a stack of GeO2 on Ge(001) (model 2), interface 2 by DFT-HSE06 (remark: one small model of the interface; this method missed its lab check) -> valence band offset (VBM of Ge less that of amorphous GeO2) 3.35 eV, conduction band offset (CBM of amorphous GeO2 less that of Ge) 1.17 eV
the gas-phase ion-pair formation e⁻ + Sn(OEt) → Sn⁻ + OEt⁺ (rearranged) + e⁻ by r2SCAN-D4//ωB97X-D3(BJ) (remark: not checked against measurements) -> thermochemical threshold energy at 0 K 8.12 eV
GaAs (space group F-43m), Ga vacancy at the As core of the 90° Shockley partial, Burgers vector 1/6⟨112⟩, line along ⟨110⟩, glide plane (111), core structure: glide set, with the double-period reconstruction, one defect per 16.0 Å of line by DFT-r2SCAN (remark: not checked against measurements; includes the potential of a charged line, which depends on the cell) -> transition level above the bulk valence band (-1/-3, at the core) 0.37 eV
solid Ca(C9H19N4)2 (C9H19N4 has SMILES CC(=CC(C)=NN(C)C)[N-]N(C)C), 4 formula units per primitive cell of the P21/c molecular crystal by r2SCAN+rVV10//rev-vdW-DF2 (remark: the same calculation in rev-vdW-DF2 missed its lab check on differences between like compounds) -> static sublimation energy (no vibrations) 152.3 kJ/mol, sublimation enthalpy at 298 K (estimated as the static energy minus 2RT) 147.4 kJ/mol
amorphous Si46N32C26H28 (SiCN:H, [H] = 21 at.%), reaction Si-C + H2O → Si-OH + H-C of one molecule with one Si-C bond, a single typical 1.9 Å bond between the attacked Si (bound to 2 N, 2 C) and the leaving C (bound to 2 H, 2 Si, angles to the bond 107°, 110°, 112°) by rev-vdW-DF2 on r2SCAN+rVV10 geometries (remark: not checked against measurements; the glass is a bond-switching model; other bonds change too; this glass's gap and easiest reactions may be those of defects) -> energy of the molecule beside the bond before it reacts (relative to the free gas and the empty glass) 0.90 eV
rock-salt magnesium oxide, diffusion of Mg-site Ti via Mg vacancies, path: the lowest for long-range travel, charge 0 by DFT-r2SCAN (remark: a rival form or path lies close; not checked against measurements) -> migration barrier at a hydrostatic volume change of -1.5% 3.251 eV, migration barrier at a hydrostatic volume change of +1.5% 2.995 eV, migration barrier at -2% biaxial strain in the (001) plane in the most favourable orientation 3.302 eV, migration barrier at +2% biaxial strain in the (001) plane in the most favourable orientation 2.808 eV, migration barrier at -1% strain under uniaxial stress along [110] in the most favourable orientation 3.130 eV, migration barrier at +1% strain under uniaxial stress along [110] in the most favourable orientation 2.965 eV
TiN(111), with a full layer of O in the places of the next N, and H on one O in three, C atom (bonded to 3 H and C; one of 3 alike) of intact adsorbed AlEt3, coverage 1.08 per nm² by r2SCAN on r2SCAN+rVV10 geometries (remark: an idealized termination; the hole is probably overscreened in this small cell) -> Bader charge of C (with the core hole, counting its charge) -1.08 e, adsorbate's gain of Bader electrons with the core hole (which overstates the charge transfer) 0.18
the reaction Pt(CH3)(cod)* → Pt(CH3)* + cod* on Si-terminated PtSi(011) (axes b < a < c), cod: 1,5-cyclooctadiene by rev-vdW-DF2 (remark: a much lower path may exist; DFT didn't follow the whole path) -> Pt-C distance in the transition state (breaking bond) 2.83 Å, magnitude of the transition state's imaginary frequency (rigid slab) 100 cm-1, net Bader charge on the adsorbate in the transition state -0.85 e, zero-point correction to the forward barrier -0.09 eV